Q: What does r2SCAN give for polar Pca2₁ ZrO2 containing Mn on 9.38% of cation sites together with compensating O-site vacancies on 4.69% of O sites (0 GPa, Zr29Mn3O61 quasirandom supercell, single configuration, single domain, 1-axis on the long axis, 3-axis on the polarization vector as defined from cubic fluorite) (remark: not checked against measurements; a more distorted form of the stress-free polar phase is lower)?
A: The C11 is 296 GPa, the C22 is 356 GPa, the C33 is 348 GPa, the C23 is 121 GPa, the C13 is 92 GPa and the C12 is 120 GPa.

Task: estimate the r2SCAN+rVV10 result for (La,Al):ZrO2, tetragonal P42/nmc, 6.25% La plus 6.25% Al cation-site substitution with compensating vacancies on 3.12% of O sites (fully relaxed Zr28La2Al2O62 supercell, one special quasi-random structure) (remark: the tetragonal cell is distorted, and is tetragonal only on average).
Answer: theoretical density 5.937 g/cm^3 and effective polar optical phonon frequency 278 cm-1

Q: What does LAK ΔSCF on r2SCAN geometries give for an O atom (neighbours Ga at 1.98 Å (which has 5 O), In at 2.19 Å (4 O), In at 2.21 Å (5 O), In at 2.23 Å (5 O); 2.47 Å from the defect) at an O vacancy holding two H (charge 0; as two H on metals; the missing O was bonded to 2 In and 1 Ga; nearest metals Ga at 1.8 Å, In at 2.3 Å, In at 2.4 Å, Ga at 3.2 Å and Ga at 3.4 Å) in low-density a-InGaZnO4 (ρ = 5.24 g/cm³) (remark: not checked against measurements; a learned potential made the glass)?
A: The O 1s BE shift vs. mean O BE of the defect-free film is 0.38 eV.

Task: estimate the PBEsol result for wurtzite AlN:Hf with 12.5% cation-site substitution and 4.17% of cation sites vacant for charge compensation (fully relaxed Al40Hf6N48 supercell, one special quasi-random structure) (remark: the same calculation in r2SCAN+rVV10 missed its lab check).
Answer: electromechanical coupling coefficient k_t² 18.6 %